niobium iron telluride NbFe2Te3 (P21/m), 2D slab, 1-layer slab; DFT-HSE06; work function 4.5 eV
NaP2SbS6 (P21), As_P center (site 1 of 2), 1/8 substitution; DFT-HSE06; substitution energy 0.9 eV
titanium copper silicide Ti2Cu3Si (P63/mmc), (10-10)-oriented surface, 12.6 Å slab; DFT-PBEsol; net moment 0.4 μB per atom
Ge2Sb2Se5 (P-3m1), 2D slab, 1-layer slab; DFT-r2SCAN (remark: doubtful: it includes the strain energy of another functional's geometry); energy of formation -0.2 eV per atom
ordered ScP0.5As0.5 (R-3m), (11-20)-oriented surface, 3.8 Å slab; DFT-HSE06; electron affinity 3.6 eV
Y2Pt3AuGa4 (P-4m2), neutral Pt vacancy (4-fold site), 30-atom cell; DFT-PBEsol; density of states within about 0.4 eV of the Fermi level 0.524 states/eV per atom
magnesium yttrium rhodium phosphide MgY2Rh4P3 (C222); r2SCAN+SOC; density of states within about 0.4 eV of the Fermi level 0.414 states/eV per atom
ordered In0.75Al0.25As (P3m1), (11-20)-oriented surface, 8.4 Å slab; DFT-r2SCAN; electron affinity 3.8 eV
Zr4CoGa intermetallic (P4/mcc), (101)-oriented surface, 8.3 Å slab; r2SCAN+SOC; work function 3.6 eV
orthorhombic silicon diphosphide (Pnma), 2D slab, 3 ML; DFT (LDA); ionization potential 5.8 eV
LaAuGa2 intermetallic (Cmcm); rev-vdW-DF2 (remark: doubtful: it includes the strain energy of another functional's geometry); energy of formation -0.7 eV per atom
stannite-type copper zinc tin sulphide, Zr_Cu center, 1/10 substitution; DFT-PBEsol (remark: doubtful); net spin moment of the cell 0.423 μB; largest spin moment on one atom 0.063 μB
ScHfPd6 intermetallic (P4/mmm), Co_Pd center (next to 8 Pd and 4 Sc), 1/24 substitution; DFT-PBEsol; spin polarisation near the Fermi level -37.60 %; net spin moment of the cell 1.731 μB; largest spin moment on one atom 1.453 μB
PdAuAg4 intermetallic (C2/m), (100)-oriented surface, 17.0 Å slab; DFT-r2SCAN; computed band gap 0.0 eV
indium monoarsenide (InAs) (P42/mnm), (001)-oriented surface, 4.3 Å slab; HSEsol; electron affinity 3.6 eV [experimental value: InAs (cubic, F-43m): electron affinity 4.9 eV]
barium ruthenium oxide BaRuO4 (P21/c); DFT-r2SCAN; computed gap between filled and empty levels 0.917 eV
ytterbium aluminum silicide YbAl2Si2 (P-3m1); DFT-HSE06 (remark: doubtful); density of states within about 0.2 eV of the Fermi level 0.132 states/eV per atom
CoPt5 intermetallic (P-62m); HISS; computed band gap 0.0 eV
Hf3ZrCr2Mn6 intermetallic (R3m); DFT-PBEsol; volume 14 Å³ per atom
magnesium cadmium zinc sulfide Mg2Cd2ZnS5 (Cm); SevenNet-l3i5 (machine-learned potential); energy of formation -1.0 eV per atom
Y3Cu2Zn4 intermetallic, thin film exposing the (001) face, about 8 Å thick, orientation given in the ordered crystal's axes, with scandium in place of the outermost yttrium; vdW-DF-cx; work function 2.9 eV
orthorhombic yttrium nickelate perovskite, (100)-oriented surface, 11.0 Å slab; DFT-r2SCAN; density of states within about 0.2 eV of the Fermi level 0.118 states/eV per atom; spin polarisation near the Fermi level 99.09 %; largest spin moment on one atom 0.964 μB
strontium copper fluoride Sr2CuF6 (Cmce), Au_Cu center, 1/4 substitution; DFT-r2SCAN (remark: doubtful); computed widest gap near the Fermi level 2.227 eV; computed gap between filled and empty levels 1.539 eV
CuSn2 intermetallic (Fm-3m), (111)-oriented surface, 18.5 Å slab; DFT (LDA); density of states within about 0.2 eV of the Fermi level 0.440 states/eV per atom
Au3Ag2Bi3 (P63/mcm), Zn substituting for Ag, 1 in 8; DFT-r2SCAN; substitution energy 0.0 eV
Ga2AlBAs4 (Cm), (010)-oriented surface, 9.6 Å slab; DFT (LDA); ionization potential 5.1 eV
RhNiCuGa intermetallic (F-43m), (110)-oriented surface, 10.2 Å slab; HISS; computed band gap 0.0 eV
gold gallium antimonide Au4Ga3Sb3 (P3m1), In_Au center (site 3 of 4), 1/12 substitution; r2SCAN+SOC (remark: doubtful: it includes the strain energy of another functional's geometry); substitution energy 0.8 eV
hafnium niobium boride HfNb2B4 (Immm), (010)-oriented surface, 8.3 Å slab; DFT-HSE06 (remark: doubtful: it includes the strain energy of another functional's geometry); surface energy 4.3 J/m²
Ag4Hg2Sn2Se3S5 (P1); SevenNet-0 (machine-learned potential); shear modulus (Hill average) 8.94 GPa; Young's modulus (Hill average) 25.12 GPa; highest zone-centre vibration of the computed cell 303.2 cm⁻¹; energy of mixing from Ag2HgSnSe4 and Ag2HgSnS4 in the Pmn21 structure 1.079 meV/atom; Poisson's ratio (Hill average) 0.405; longitudinal speed of sound in a polycrystal 3.151 km/s
diamond cubic Si (Fd-3m), (311) surface, 16.4 Å film, hydrogen-capped; HISS; computed smallest direct gap 2.144 eV [experimental value: bulk Si (Fd-3m): smallest direct gap 3.5 eV (298 K, at zone centre)]
zirconium zinc nitride Zr3Zn3N (Fd-3m), Cd_Zr center, 1/12 substitution; r2SCAN-L (remark: doubtful: it includes the strain energy of another functional's geometry); substitution energy 2.1 eV